First-principles data

A silver-for-cadmium substitution in wurtzite CdS was studied in DD-RSH-CAM, where its distance from the Ag atom to its nearest neighbour, S (charge +1) equals 2.41 Å, its displacement of the Ag atom from the lattice site (charge +1) equals 0.82 Å, its distance from the Ag atom to its nearest neighbour, S (charge 0) equals 2.47 Å, its displacement of the Ag atom from the lattice site (charge 0) equals 0.02 Å, its distance from the Ag atom to its nearest neighbour, S (charge -1) equals 2.56 Å and its displacement of the Ag atom from the lattice site (charge -1) equals 0.05 Å.
Within DD-r²SCAN, the nitrogen–vacancy pair in c-Si (net spin moment: 1 μB for charge 0, 0 μB for charge -1) (remark: the spin is unsure; a lower electronic state was found; such values missed their lab check) is found to have an emission width at 0 K (hole capture at charge -1) of 0.09 eV.
A C atom (in C2H5; bonded to 2 H and C, and to 3 Ru of the surface) of reacted GaEt3 (split into C2H5Ga (on Ru) and 2 × C2H5 (on Ru)) on clean (0001) surface of ruthenium (0.99 nm⁻² coverage) was studied in RPBE ΔSCF on r²SCAN+rVV10 geometries (remark: its lab check passed, but had no case like this; other products may be lower), where its core-level C 1s binding energy (from the Fermi level, calibrated to one measured line) equals 284.51 eV.
the surface step Mo(C6H6)(CO)3* + O* → Mo(C6H6)(CO)2* + CO2* on the (110) face of molybdenum was studied in harmonic transition-state theory on optB88-vdW//rev-vdW-DF2 (remark: the same calculation in rev-vdW-DF2 missed its lab check on barriers), where its log10 of the forward rate constant in s⁻¹ (200 °C, per site at unit coverages) equals -12.0, its log10 of the forward rate constant in s⁻¹ (300 °C, per site at unit coverages) equals -7.5, its log10 of the forward rate constant in s⁻¹ (400 °C, per site at unit coverages) equals -4.4 and its log10 of the backward rate constant in s⁻¹ (300 °C, per site at unit coverages) equals 3.3.
Within harmonic transition-state theory on optB88-vdW//rev-vdW-DF2, the elementary step H2O* → OH* + H* on the Si termination of tetragonal MoSi2(112) at 7.3 nm⁻² O precoverage (supercell area of 1.24 nm²) (remark: the same calculation in rev-vdW-DF2 missed its lab check on clean surfaces' barriers; the surface itself rearranges; the layer rearranges into a lower form than its reference; the layer has a lower arrangement that the search missed; the barrier may be too high, as the path starts above the reactants' lowest state; counts from the reactant's rearranged layer; the top may be too high, as its layer is in a higher form than the reactant's; may include a further rebuilding of the surface) is found to have a log10 of the forward rate constant in s⁻¹ (200 °C) of 6.8, a log10 of the forward rate constant in s⁻¹ (300 °C) of 7.9, a log10 of the forward rate constant in s⁻¹ (400 °C) of 8.8 and a log10 of the backward rate constant in s⁻¹ (300 °C, per site at unit coverages) of -3.6.
An O atom (bonded to 3 In and 1 Zn; 3.93 Å from the defect) at interstitial H (charge +1; as a hydroxyl; nearest metals Ga at 2.4 Å, In at 2.7 Å, Ga at 2.8 Å, In at 2.8 Å and In at 2.8 Å) in In-Ga-Zn oxide (amorphous, 4:2:3 metal atomic ratio) was studied in r²SCAN (remark: such values missed their lab check; a learned potential made the glass), where its quadrupole coupling C_Q of ¹⁷O equals -2.01 MHz and its field-gradient asymmetry η equals 0.76.
A C atom (in CH3; bonded to 3 H, and to Si of the surface; one of 3 alike) of reacted InMe3 (split into In (on N) and 3 × CH3 (on Si)) on bare (0001) β-Si3N4 (0.67 nm⁻² coverage) was studied in PBEsol ΔSCF on r²SCAN+rVV10 geometries (remark: its lab check passed, but had no case like this; the surface is metastable, as it has a lower form; other products may be lower), where its core-level C 1s binding energy (from the vacuum level of the adsorbate-free surface, calibrated to one measured line) equals 289.56 eV.
an isolated neutral Pt–Bi atom pair (most stable electronic state found, E = 0 for the dissociated atoms) was studied in scalar-relativistic MP2 (remark: not checked against measurements), where its interaction energy (0.45 Å apart) equals 8361.3 eV, its interaction energy (0.9 Å apart) equals 635.3 eV, its interaction energy (1 Å apart) equals 400.0 eV and its interaction energy (1.1 Å apart) equals 256.2 eV.
Within r²SCAN+rVV10, a 6-atom Mg cluster on bare α-Al2O3(0001) (lowest heaped or upright form) is found to have a shortest Mg-Mg distance within the cluster of 2.98 Å, a shortest distance to a surface O atom of 2.02 Å, a net Bader charge on the cluster of 6.44 e, a net Hirshfeld spin moment on the cluster of 0.7 μB and an adhesion energy against the free cluster frozen in this shape (positive if bound) of 9.07 eV.
A lithium interstitial defect in hexagonal GaN (+1 charge state, 1 × 10²⁰ defects per cm³, excluding scattering by free carriers, isotropic average) was studied in HSE06 (partly with r²SCAN force constants) + T-matrix and Boltzmann transport (remark: the same calculation in r2SCAN missed its lab check on dopants that give free carriers; the defect's scattering is probably a little low), where its lattice thermal conductivity at 300 K (free paths limited by boundaries to 20 nm) equals 17.3 W/(m K), its lattice thermal conductivity at 300 K (free paths limited by boundaries to 100 nm) equals 40.4 W/(m K) and its lattice thermal conductivity at 300 K (free paths limited by boundaries to 1000 nm) equals 87.4 W/(m K).
Within PBE0-D3(BJ), gaseous SbH2(OMe) is found to have a dipole moment of 1.08 D, a HOMO energy of -7.66 eV, a calculated HOMO-LUMO gap of 6.51 eV, a zero-point energy of 144.6 kJ/mol, a standard entropy at 298 K of 309 J/(mol K) and a harmonic wavenumber of the strongest infrared band of 1907 cm-1.
an isolated neutral Co–Rb atom pair (most stable electronic state found, E = 0 for the dissociated atoms) was studied in scalar-relativistic CCSD(T) (remark: not checked against measurements), where its interaction energy (0.35 Å apart) equals 4474.9 eV, its interaction energy (0.4 Å apart) equals 3082.1 eV, its interaction energy (0.45 Å apart) equals 2211.4 eV, its interaction energy (0.5 Å apart) equals 1619.8 eV, its interaction energy (0.6 Å apart) equals 906.2 eV and its interaction energy (0.7 Å apart) equals 530.6 eV.
fragmentation of a free CuI molecule into atomic copper and the I⁻ anion upon electron capture was studied in ωB97M-V//ωB97X-D3(BJ) (remark: not checked against measurements), where its thermochemical threshold energy at 0 K equals -0.14 eV.
Within HSE06, an indium–phosphorus divacancy in zincblende InP (charge +1, spin 1/2, about Cs symmetry, nucleus: P with 3 In at 2.51 to 2.53 Å, 3.98 Å from the atom with the most spin, mean of 2 alike) (remark: the isotropic part lacks core polarization) is found to have a principal ³¹P hyperfine value (smallest in size) of 60.8 MHz, a principal ³¹P hyperfine value (middle in size) of 61.6 MHz and a principal ³¹P hyperfine value (largest in size) of 83.9 MHz.
A Ga atom (with a share of the trapped electrons; neighbours O at 1.88, 1.92 and 2.02 Å; nearest metal Ga at 2.48 Å; 2.39 Å from the defect) at interstitial H (charge -1; as a hydroxyl; nearest metals Ga at 2.4 Å, Ga at 2.4 Å, In at 2.5 Å, In at 2.6 Å and Ga at 3.0 Å) in amorphous indium gallium oxide with an atomic In:Ga ratio of 1:5 was studied in r²SCAN (remark: not checked against measurements; a learned potential made the glass; metals trap two of the electrons, and in HSE06 such forms are almost never as stable as charge +1; without the cell's charged background, about 0.2 eV higher per unit of positive charge; with the core hole its sign may differ), where its initial-state Ga 1s binding-energy shift (relative to its element's mean in the defect-free film) equals -0.02 eV and its initial-state Ga 1s binding-energy shift (relative to the same atom without the defect) equals -0.27 eV.
Within PBEsol, Ruddlesden-Popper Sr2TiO4 with 1 La for Sr and 1 Na for Sr in 4 formula units (lowest arrangement found, stress-free, space group Cm, the ideal Ruddlesden-Popper cell's axes a ≤ b) (remark: not checked against measurements) is found to have a lattice constant a of 3.859 Å, a lattice constant b of 3.861 Å, a lattice constant c of 12.479 Å, a volume per formula unit of 92.96 Å³, a mean bond angle at the anions that join octahedra of 174.0 degrees and a largest deviation of a cell angle from 90° of 0.1 degrees.
Within ωB97M-V/SMD//B3LYP-D4, the first transition state in the aqueous cleavage of the Ge-S bond of Ge(OH)3-SGeH3 (a cluster model of sulfur-passivated germanium) by HF (3 further explicit waters, etchant at 1 mol/L, associative path; at this point: Ge-F forms) is found to have a Ge-S Wiberg bond order (bond to the leaving group) of 1, an intrinsic atomic orbital charge on the central Ge of 1.50 e, an intrinsic atomic orbital charge on the leaving S of -0.43 e and a Ge-F Wiberg bond order (forming bond) of 0.13.
Nb (space group Im-3m, No. 229) ((110)[1-11] shear loading, all other σ_ij = 0) was studied in r²SCAN, where its strain normal to the plane (at 1.4% shear strain) equals -0.3 %.
Within r²SCAN, Si3Ge (P-4m2) with B on 0.694% of the Si sites (2.5×10²⁰ cm⁻³) (ordered alloy, periodic array of neutral dopants, site beside 4 Si, at the undoped r2SCAN lattice, site symmetry -42m) (remark: not checked against measurements; another form is close in energy, and other methods may prefer it) is found to have a mean nearest-neighbor distance of B of 2.090 Å, a displacement of B from the lattice site of 0.00 Å, a mean nearest-neighbor distance of the replaced atom in the undoped host of 2.362 Å, a mean linear lattice strain if the cell were freed of -0.155 %, a lattice strain along c if the cell were freed of -0.118 % and a lattice strain perpendicular to c if the cell were freed of -0.173 %.
A Ga atom (bonded to 5 O at 1.88 to 2.02 Å) in am-Ga2O3 (no defects, quench #4) was studied in r²SCAN (remark: such values missed their lab check; a learned potential made the glass), where its quadrupole coupling C_Q of ⁷¹Ga equals -11.1 MHz and its field-gradient asymmetry η equals 0.41.
t-phase Hf0.5Zr0.5O2 (P42/nmc) with 6.25% Sc (cation-site basis) and 1.56% compensating O vacancies (O-site basis) (in-plane lattice fixed to the polar phase's (111) plane at 0% biaxial strain, most stable orientation of this phase, one Hf15Zr15Sc2O63 special quasirandom structure) was studied in r²SCAN+rVV10 (remark: not checked against measurements), where its shortest edge of the pseudocubic cell equals 5.061 Å, its middle edge of the pseudocubic cell equals 5.062 Å and its longest edge of the pseudocubic cell equals 5.176 Å.
Within HISS, a Si dangling bond (backed by three O) with added OH near the interface of SiO2 on Si(001) (3.1 Å into the a-SiO2 from interface 1) (remark: one site in one model; the site was built around H, so may be tight; a lower structure may be missing; not checked against measurements) is found to have a passivation reaction energy (negative if exothermic) exchanging atoms with O2 molecules and H2 molecules (Fermi level at mid-gap of Si) of -6.02 eV and a passivation reaction energy (negative if exothermic) from H2O, releasing 1/2 H2 (Fermi level at mid-gap of Si) of -3.26 eV.
An O atom (bonded to 2 In, 1 Ga and 1 Zn at 1.85 to 2.35 Å) in In-Ga-Zn oxide (amorphous, 2:2:1 metal atomic ratio) (no defects, quench #3) was studied in HSE06 on r²SCAN geometries (remark: such values missed their lab check; a learned potential made the glass), where its quadrupole coupling C_Q of ¹⁷O equals -2.05 MHz.
Within B2GP-PLYP-D3(BJ)//ωB97X-D3(BJ), the gas-phase dissociation Sc(NH2) → Sc + NH2 (remark: not checked against measurements; spin-contaminated) is found to have a bond dissociation energy at 0 K of 3.56 eV.